hybrid DFT (HSE06) predicts that ordered Mg₀.₂₅Cd₀.₇₅S₀.₂₅Se₀.₇₅ (R3m, rhombohedral) has a formation energy of -0.93 eV/atom.

DFT (PBEsol) gives NiSc₂SiO₆ (R3̄, rhombohedral) a Voigt–Reuss–Hill shear modulus of 75.93 GPa, a polycrystalline Young's modulus (Hill) of 197.5 GPa, a C11 of 334.0 GPa, a C12 of 171.0 GPa, a C13 of 86.51 GPa and a C33 of 208.2 GPa.

DFT (r2SCAN) gives LaYPtZn (Amm2) a mean atomic volume of 24.5 Å3/atom.

PBEsol+DMFT gives Fe2Ni3Pt (P4/mmm) a largest persistent d-electron local moment in the paramagnet of 2.331 μB and a largest instantaneous d-shell moment m_inst of 2.648 μB.

DFT-LDA gives Hf₂ZrSe₃Te₃ (P31m, trigonal) a N(E) within ~0.4 eV of EF of 0.290 states/eV per atom and an energy of mixing ΔE_mix (reference states: ZrSeTe and HfSeTe, both in space group P3m1) of -0.111 meV atom⁻¹.

r²SCAN+D3(BJ)-ATM predicts that Sc₂ZrIn (P4/mmm, tetragonal) (ε_biax = -1% in the (001) plane) has a mean atomic volume of 22.7 Å3/atom.

hybrid DFT (HSE06) gives Y₂Ga₂AlAs₅ (R3m, rhombohedral) (remark: without LO-TO splitting) a highest optical phonon frequency at Γ of 360 cm^-1.

r²SCAN+D3(BJ) gives CaSnSe₃ (Pnma, orthorhombic) a lowest ω_opt(Γ) (< 0 if imaginary) of -44.87 cm^-1.

HISS predicts that Ta2HfC2Si (I4mm) has a mean atomic volume of 14.4 Å3/atom.

DFT (r2SCAN) predicts that Sc2MnRu3Si4 (C222) has a formation energy of -0.78 eV/atom.

HISS gives BaSrPb2O6 (Imm2) a calculated lowest direct band-gap energy E_dir of 1.333 eV.

DFT (PBEsol) predicts that YAgSeS (P3m1, trigonal) (superlattice, 3/3 stacking) has a mean high-frequency relative permittivity of 8.099, a n∞ (orientational average) of 2.846 and a double refraction (ne − no) of -0.052.

PET-OMat-S (machine-learned potential) gives NbMnRuIr (F-43m) (-0.5% biaxial strain in the (111) plane) a mean atomic volume of 15.2 Å3/atom.

TM predicts that Ta₃Ag (Cmmm, orthorhombic) has a mean atomic volume of 17.6 Å3/atom.

DFT (r2SCAN) predicts that Zr₂AlN (C2/m, monoclinic) has a mean atomic volume of 16.4 Å3/atom.

hybrid DFT (HSE06) predicts that Ni2AgZn (Fm-3m) (at 16 GPa) has a N(E) within ~0.2 eV of EF of 0.154 states/eV per atom.

hybrid DFT (HSE06) predicts that TaNbCo₃Cu (R3m, rhombohedral) (ε_biax = +1.5% in the (0001) plane) has a calculated bandgap energy of 0.00 eV.

PBEsol+SOC predicts that antiperovskite La₃CSn has a calculated bandgap energy of 0.00 eV.

PET-MAD-S 1.6 (machine-learned potential) predicts that Li₃Rh₆Si₂Ge (Immm, orthorhombic) has a bulk modulus of 178 GPa.

HLE17 predicts that ordered Mg₀.₄Zn₀.₆S₀.₆Te₀.₄ (R3m, rhombohedral) (uniaxial strain ∥ [11̄00]: +2%, transverse dimensions constant) has a calculated bandgap energy of 1.36 eV.

PBEsol+DMFT gives FeCoNi2 (P4/mmm) a calculated bandgap energy of 0.00 eV.

DFT (PBEsol) predicts that AuSi2P3 (Imm2) has a bulk modulus of 103 GPa.

hybrid DFT (HSE06) gives ordered Cs₀.₇₅Rb₀.₂₅AsH (P1, triclinic) (P = 3 GPa) a calculated bandgap energy of 1.13 eV.

PET-MAD-S 1.6 (machine-learned potential) gives CuAl2S3Br (Cm) a Debye temperature ΘD from the average sound velocity of 332.9 K.